DFT results

With GGA-PBEsol, we obtain for the neutral tin vacancy in rhombohedral I3 In1 Sn1 (space group R3̄, No. 148) (30-atom supercell) a calculated largest Eg near the Fermi energy of 0.865 eV and a calculated HOMO-LUMO gap of 0.343 eV. Calculations on the neutral potassium vacancy in orthorhombic B2 K1 O6 Ta1 (space group Pmn2₁, No. 31) (40-atom supercell) with AM05 yield a calculated largest Eg near the Fermi energy of 3.750 eV and a calculated HOMO-LUMO gap of 0.000 eV. With HISS, we obtain for a substitutional lithium impurity at the silicon site (site 5 of 5) in trigonal carborundum (space group P3m1, No. 156) (1 out of 35) (remark: doubtful) a calculated largest Eg near the Fermi energy of 1.315 eV. In experiments on undoped SiC (6H, P63mc), the band gap is 3.02 eV. With HSE, we obtain for a substitutional rhodium impurity at the tungsten site (6-fold site) in triclinic La₂W₂O₉ (1 out of 4) a calculated largest Eg near the Fermi energy of 2.022 eV, a calculated HOMO-LUMO gap of 2.022 eV, a net spin magnetisation per cell of 3 μB and a largest local magnetic moment (spin contribution) of 1.175 μB.